DFT results

## I4 In1 Rb3 (#65), Tl at the Rb position (TlRb) (site 1 of 2), 1 in 12
HSE06 results
calculated largest gap near EF: 3.613 eV
calculated electronic gap between occupied and empty levels: 3.613 eV

## C2 S1 Sb1 Zr4 (#187)
PET-OMat-S (machine-learned potential) results
isotropic shear modulus μ (Hill approximation): 84.10 GPa
E_VRH: 210.6 GPa
second-order elastic constant C11: 238.6 GPa
second-order elastic constant C12: 87.51 GPa
second-order elastic constant C13: 94.75 GPa
second-order elastic constant C33: 243.1 GPa